1. cubic MgScCu₂ (space group Fm-3m), (110) facet, 6.7 Å slab: HSEsol D(E) averaged from about 0.2 eV below to about 0.2 eV above E_F 0.559 states/eV per atom